Calculated properties

formula & symmetry & system & method & remark & result \\
\hline
hexagonal silver gold aluminum oxide (AgAuAl2O4) & P-6m2 & (10-10) surface plane & r2SCAN & - & γ_surf 1.05 J/m2 \\
orthorhombic barium indium arsenide (Ba3InAs3) & Pnma & - & derived from HSE06, and from the study of doping limits (r2SCAN, against HSE06's band edges) & - & energy difference between the n-type and p-type doping limits 1.39 eV \\
monoclinic silver indium aluminum selenide (AgInAl4Se8) & C2 & (100) surface plane & r2SCAN & - & IP 6.01 eV \\
(311) cubic uranium dodecaboride surface & Fm-3m & - & r2SCAN & - & γ_surf 3.14 J/m2 \\
orthorhombic Ba4Rh intermetallic & Cmce & - & r2SCAN & the magnetic order is undecided & maximum local moment m_max 0.02 μ_B; magnetic polarization J 0.02 T; abs((N_↑ − N_↓)/(N_↑ + N_↓)) at E_F 2 % \\
tetragonal manganese aluminum silicide (MnAl2Si) & P42nm & (101) surface plane, no spin & r2SCAN & may be polar & γ_surf 1.85 J/m2 \\
KCdGeAs2 & P-1 & - & r2SCAN+rVV10 & - & elongation of the Wulff shape 1.41; Wulff shape flatness 1.22; percentage area of the main crystallographic form in the equilibrium habit 26 %; weighted surface energy γ̄ (Wulff shape) 0.48 J/m2; formation energy of a 5-nanometer particle -0.287 eV atom⁻¹; equilibrium morphology sphericity 0.89 \\
monoclinic LaAg3Au intermetallic & P21/m & (201) surface plane & r2SCAN & - & γ_surf 0.89 J/m2 \\